First-principles data

- baddeleyite-type hafnium dioxide, interstitial copper atom (Cu(i)), total magnetization (μB): 1 for q = +2, 0 for q = +1: HSE (remark: such energies were too low in their lab check) vertical emission energy if radiative (electron capture at charge +2) 1.81 eV, vertical photoionization energy (electron release from charge +1) 5.19 eV
- alpha-quartz silicon dioxide (No. 154), substitutional phosphorus on the oxygen site (PO), spin state with total moment 1 μB for defect charge +2 and 2 μB for defect charge +1, metastable form of the defect at charge +2: HSE (remark: it has rearranged away from the named sites; the spin is unsure; a lower electronic state was found; such energies were too low in their lab check) vertical emission energy if radiative (electron capture at charge +2) 3.38 eV, vertical photoionization energy (hole release from charge +2) 4.45 eV